* yttrium palladium gallium silicide (Y3PdGa3Si2) (#189): DFT-r2SCAN EFG tensor eigenvalue V_zz for Ga -6.18 ×10²¹ V/m², quadrupole asymmetry parameter for gallium 0.05, absolute value of the nuclear quadrupole coupling constant of gallium 25.6 MHz, highest nuclear quadrupole resonance frequency of gallium 12.8 MHz, EFG tensor eigenvalue V_zz for Si -4.63 ×10²¹ V/m², quadrupole asymmetry parameter for silicon 0.00
* TmPtAs (P63/mmc): DFT-r2SCAN EFG tensor eigenvalue V_zz for As -8.87 ×10²¹ V/m², quadrupole asymmetry parameter for arsenic 0.00, absolute value of the nuclear quadrupole coupling constant of arsenic 66.7 MHz, highest nuclear quadrupole resonance frequency of arsenic 33.4 MHz
* La3WO6(BO3) (#173): DFT-r2SCAN EFG tensor eigenvalue V_zz for La -12.4 ×10²¹ V/m², quadrupole asymmetry parameter for lanthanum 0.27, absolute value of the nuclear quadrupole coupling constant of lanthanum 61.5 MHz, highest nuclear quadrupole resonance frequency of lanthanum 13.1 MHz, EFG tensor eigenvalue V_zz for W -33.3 ×10²¹ V/m², quadrupole asymmetry parameter for tungsten 0.00
* Mg-Rh-Ga compound MgRhGa2 (#63): DFT-r2SCAN EFG tensor eigenvalue V_zz for Ga -8.03 ×10²¹ V/m², quadrupole asymmetry parameter for gallium 0.00, absolute value of the nuclear quadrupole coupling constant of gallium 33.2 MHz, highest nuclear quadrupole resonance frequency of gallium 16.6 MHz
* ScNiRuAl (Pmmm): DFT-r2SCAN EFG tensor eigenvalue V_zz for Al -1.99 ×10²¹ V/m², quadrupole asymmetry parameter for aluminum 0.23, absolute value of the nuclear quadrupole coupling constant of aluminum 7.05 MHz, highest nuclear quadrupole resonance frequency of aluminum 2.09 MHz
* BiCrO4F (#12): DFT-r2SCAN EFG tensor eigenvalue V_zz for Bi -8.06 ×10²¹ V/m², quadrupole asymmetry parameter for bismuth 0.70, absolute value of the nuclear quadrupole coupling constant of bismuth 82.3 MHz, highest nuclear quadrupole resonance frequency of bismuth 13.2 MHz, EFG tensor eigenvalue V_zz for Cr 2.31 ×10²¹ V/m², quadrupole asymmetry parameter for chromium 0.41
* Ca4Mg (C2/m): DFT-r2SCAN EFG tensor eigenvalue V_zz for Mg -0.09 ×10²¹ V/m², quadrupole asymmetry parameter for magnesium 0.18, absolute value of the nuclear quadrupole coupling constant of magnesium 0.450 MHz, highest nuclear quadrupole resonance frequency of magnesium 0.134 MHz
* Yb2BeSi2O7 (#113): DFT-r2SCAN EFG tensor eigenvalue V_zz for Be 0.146 ×10²¹ V/m², quadrupole asymmetry parameter for beryllium 0.00, absolute value of the nuclear quadrupole coupling constant of beryllium 0.186 MHz, highest nuclear quadrupole resonance frequency of beryllium 0.093 MHz, EFG tensor eigenvalue V_zz for Si 3.53 ×10²¹ V/m², quadrupole asymmetry parameter for silicon 0.49
* copper zinc germanide (Cu3ZnGe) (#166): DFT-r2SCAN EFG tensor eigenvalue V_zz for Cu -1.84 ×10²¹ V/m², quadrupole asymmetry parameter for copper 0.57, absolute value of the nuclear quadrupole coupling constant of copper 9.78 MHz, highest nuclear quadrupole resonance frequency of copper 5.15 MHz, EFG tensor eigenvalue V_zz for Zn 5.96 ×10²¹ V/m², quadrupole asymmetry parameter for zinc 0.00
* Bi3HfNbO9 (P21): DFT-r2SCAN EFG tensor eigenvalue V_zz for Hf 10.5 ×10²¹ V/m², quadrupole asymmetry parameter for hafnium 0.82, absolute value of the nuclear quadrupole coupling constant of hafnium 857 MHz, highest nuclear quadrupole resonance frequency of hafnium 170 MHz, EFG tensor eigenvalue V_zz for Nb 7.05 ×10²¹ V/m², quadrupole asymmetry parameter for niobium 0.31
* copper hafnium titanium sulfide (CuHfTiS4) (#74): DFT-r2SCAN EFG tensor eigenvalue V_zz for Cu -1.26 ×10²¹ V/m², quadrupole asymmetry parameter for copper 0.64, absolute value of the nuclear quadrupole coupling constant of copper 6.68 MHz, highest nuclear quadrupole resonance frequency of copper 3.56 MHz, EFG tensor eigenvalue V_zz for Hf 3.32 ×10²¹ V/m², quadrupole asymmetry parameter for hafnium 0.68
* langasite-type La3Zn3Ge2SbO14: DFT-r2SCAN EFG tensor eigenvalue V_zz for La -14.0 ×10²¹ V/m², quadrupole asymmetry parameter for lanthanum 0.40, absolute value of the nuclear quadrupole coupling constant of lanthanum 69.9 MHz, highest nuclear quadrupole resonance frequency of lanthanum 14.7 MHz, EFG tensor eigenvalue V_zz for Zn -6.97 ×10²¹ V/m², quadrupole asymmetry parameter for zinc 0.23
* BiCrSnO6 (P42nm): r²SCAN+U EFG tensor eigenvalue V_zz for Bi 13.2 ×10²¹ V/m², quadrupole asymmetry parameter for bismuth 0.89, absolute value of the nuclear quadrupole coupling constant of bismuth 134 MHz, highest nuclear quadrupole resonance frequency of bismuth 20.9 MHz, EFG tensor eigenvalue V_zz for Cr 1.25 ×10²¹ V/m², quadrupole asymmetry parameter for chromium 0.42
* Zr3RhPt2ZnAl2 (#38): DFT-r2SCAN EFG tensor eigenvalue V_zz for Rh 6.63 ×10²¹ V/m², quadrupole asymmetry parameter for rhodium 0.42, EFG tensor eigenvalue V_zz for Zn 1.58 ×10²¹ V/m², quadrupole asymmetry parameter for zinc 0.02, absolute value of the nuclear quadrupole coupling constant of zinc 4.67 MHz, highest nuclear quadrupole resonance frequency of zinc 1.40 MHz
* cesium scandium oxide (Cs9ScO4) (#140): r²SCAN+rVV10 EFG tensor eigenvalue V_zz for Sc -1.21 ×10²¹ V/m², quadrupole asymmetry parameter for scandium 0.00, absolute value of the nuclear quadrupole coupling constant of scandium 6.44 MHz, highest nuclear quadrupole resonance frequency of scandium 1.38 MHz, EFG tensor eigenvalue V_zz for O -2.57 ×10²¹ V/m², quadrupole asymmetry parameter for oxygen 0.31
* LaNi2Sn (Pnma): DFT-r2SCAN EFG tensor eigenvalue V_zz for La 3.71 ×10²¹ V/m², quadrupole asymmetry parameter for lanthanum 0.64, absolute value of the nuclear quadrupole coupling constant of lanthanum 18.5 MHz, highest nuclear quadrupole resonance frequency of lanthanum 3.78 MHz, EFG tensor eigenvalue V_zz for Ni 4.70 ×10²¹ V/m², quadrupole asymmetry parameter for nickel 0.46